First-principles data

According to rSCAN, NbReS2Te2 (space group P-6m2) has a mean density of states in a window of roughly ±0.2 eV centred on EF of 0.978 states/eV per atom.

At the LDA (VWN) level, Al2Cu2Ga (space group P3m1) (at 4 GPa) shows a mean density of states in a window of roughly ±0.2 eV centred on EF of 0.292 states/eV per atom.

According to PBE, Au3Pd (space group Pmmn) (on the lattice of Au3In) has a mean density of states in a window of roughly ±0.2 eV centred on EF of 0.342 states/eV per atom.

According to PBEsol, FeMoNiPt (space group P4mm) has a mean density of states in a window of roughly ±0.2 eV centred on EF of 0.851 states/eV per atom, an average electron speed at the Fermi level of 3.128 10⁵ m/s, a degree of spin polarisation around EF of -31.98 % and a largest single-site spin moment (m_max) of 2.785 μB.

At the MS2 level, CaCu2Si2 (space group I4/mmm) shows a mean density of states in a window of roughly ±0.2 eV centred on EF of 0.300 states/eV per atom.

According to PBE, Pt2Pd2GeSi3 (space group Pm) (+3% shear strain between [100] and [010]) has a mean density of states in a window of roughly ±0.2 eV centred on EF of 0.259 states/eV per atom.

At the PBE level, nickel (Ni) shows a mean density of states in a window of roughly ±0.2 eV centred on EF of 1.595 states/eV per atom, an average electron speed at the Fermi level of 2.953 10⁵ m/s, a degree of spin polarisation around EF of -79.00 % and a largest single-site spin moment (m_max) of 0.681 μB. When it is measured, the ordered moment is 0.6 μB (fcc, for Ni, 0 K, neutron diffraction).

According to rev-vdW-DF2, SiC (space group P-6m2) has a mean density of states in a window of roughly ±0.2 eV centred on EF of 0.289 states/eV per atom, an average electron speed at the Fermi level of 10.82 10⁵ m/s and a relative total energy (R3m phase taken as zero) of 1383 meV atom⁻¹.

At the PBEsol level, RhAl2 (space group P4/mmm) shows a mean density of states in a window of roughly ±0.2 eV centred on EF of 0.414 states/eV per atom and an average electron speed at the Fermi level of 7.339 10⁵ m/s.

At the LAK level, Al5CoCu (space group Cm) (+2.4% uniaxial strain along [010], other dimensions held) shows a mean density of states in a window of roughly ±0.2 eV centred on EF of 0.321 states/eV per atom.

At the PBE level, S2SnZn (space group P4/mmm) (remark: doubtful) shows a mean density of states in a window of roughly ±0.2 eV centred on EF of 0.246 states/eV per atom.

According to PBE, AuInLi2 (space group F-43m) (at 5 GPa) has a mean density of states in a window of roughly ±0.2 eV centred on EF of 0.294 states/eV per atom and an average electron speed at the Fermi level of 10.93 10⁵ m/s.

According to PBE, MnPtTe2 (space group Imm2) has a mean density of states in a window of roughly ±0.2 eV centred on EF of 0.545 states/eV per atom, a degree of spin polarisation around EF of -4.35 % and a largest single-site spin moment (m_max) of 3.767 μB.

According to optB88-vdW, SiSn (space group R-3m) has a mean density of states in a window of roughly ±0.2 eV centred on EF of 0.171 states/eV per atom, an average electron speed at the Fermi level of 4.370 10⁵ m/s, a G_Hill of 24.75 GPa, a Young's modulus E in the Hill approximation of 63.04 GPa, a C11 of 73.26 GPa and a C12 of 32.06 GPa.

At the r²SCAN+SOC level, NiAs-type nickel bismuthide (space group P6_3/mmc) (-2% uniaxial strain along [0001]) shows a mean density of states in a window of roughly ±0.2 eV centred on EF of 0.664 states/eV per atom, an average electron speed at the Fermi level of 5.404 10⁵ m/s, a strain-induced change in total energy of 2.108 meV atom⁻¹ and a σ_uniaxial (tensile > 0) of -1.822 GPa.

According to r2SCAN, CoFeNi (space group I4mm) has a mean density of states in a window of roughly ±0.2 eV centred on EF of 0.822 states/eV per atom, an average electron speed at the Fermi level of 3.218 10⁵ m/s, a degree of spin polarisation around EF of -64.93 % and a largest single-site spin moment (m_max) of 2.819 μB.

According to PBE, N2VW (space group P4/mmm) (on the lattice of NbVN2) has a mean density of states in a window of roughly ±0.2 eV centred on EF of 0.750 states/eV per atom, an average electron speed at the Fermi level of 4.065 10⁵ m/s, a degree of spin polarisation around EF of 18.16 % and a largest single-site spin moment (m_max) of 1.101 μB.

At the PBEsol level, CuEu2O4 (space group I4/mmm) shows a mean density of states in a window of roughly ±0.2 eV centred on EF of 1.158 states/eV per atom, a degree of spin polarisation around EF of 92.32 % and a largest single-site spin moment (m_max) of 6.018 μB.

At the LDA level, C3Si2 (space group R3m) shows a mean density of states in a window of roughly ±0.2 eV centred on EF of 0.133 states/eV per atom.

According to revPBE, HfS2Te2W (space group P-6m2) (-3% biaxial strain in the (0001) plane) has a mean density of states in a window of roughly ±0.2 eV centred on EF of 0.554 states/eV per atom.

At the PBEsol level, FePd (space group R-3m) shows a mean density of states in a window of roughly ±0.2 eV centred on EF of 0.836 states/eV per atom, an average electron speed at the Fermi level of 3.942 10⁵ m/s, a degree of spin polarisation around EF of -66.79 % and a largest single-site spin moment (m_max) of 2.855 μB. In the lab, FePd (CuAu (L1_0) type, ordered, P4/mmm) shows an ordered moment of 2.9 μB (for Fe, extrapolated to 0 K, neutron diffraction and magnetization).

At the PBEsol level, N3Nb2Ti (space group I4/mmm) shows a mean density of states in a window of roughly ±0.2 eV centred on EF of 0.463 states/eV per atom.

According to PBEsol, LiCaMg2 (space group P4/mmm) (remark: doubtful) has a mean density of states in a window of roughly ±0.2 eV centred on EF of 0.563 states/eV per atom.

According to PBE, In2O2Te (space group I4/mmm) has a mean density of states in a window of roughly ±0.2 eV centred on EF of 0.214 states/eV per atom.